bare W(110), reaction [C4H7O]* + Mo(PhEt)2 → [C4H7O]Mo(PhEt)* + PhEt (Mo(PhEt)2 = bis(ethylbenzene)molybdenum) at a full inhibitor layer of butanal (bound by butanal → C4H7O* + ½ H2; 4.0 per nm²), less one molecule per cell,, 1.48 nm² cell; rev-vdW-DF2//r2SCAN+rVV10 (remark: not checked against measurements; from a constrained structure, not a true saddle; the true top may be higher); saddle-point energy relative to the isolated reactants: 0.95 eV; E_TS − E_IS, with the adsorbed state as initial state (IS): 1.82 eV
amorphous SiO2 with 4.1 OH/nm², reaction Mo(CO)6 → Mo(CO)5* + CO at a full inhibitor layer of 1,2,4-triazole (bound by triazole + OH* → C2H2N3* + H2O; 3.4 per nm²), less one molecule per cell,, supercell area of 1.45 nm²; HSE06-D3(BJ)//r2SCAN+rVV10 (remark: not checked against measurements; one patch of a glass that a learned potential made; the slab has a lower form); saddle-point energy relative to the isolated reactants: 0.97 eV; E_TS − E_IS, with the adsorbed state as initial state (IS): 1.70 eV; increase in TS energy caused by the inhibitor, relative to the uninhibited surface, each at its best site: 0.71 eV; final-state energy with products adsorbed, relative to reactants at infinite separation: 0.58 eV; overall reaction energy, separated reactants to separated products: 0.94 eV